Calculated properties

| Crystal | Space group | Case | Theory | Electronic DOS g(EF) [states/eV per atom] | Mean Fermi velocity ⟨vF⟩ [10⁵ m/s] | Energy relative to the unstrained structure [meV/atom] | Mean in-plane stress (negative in compression) [GPa] |
|---|---|---|---|---|---|---|---|
| WMo | Cmmm | +2% biaxial strain in the (100) plane, other dimensions held | DFT (PBEsol) | 0.527 | 7.735 | 25.60 | 13.02 |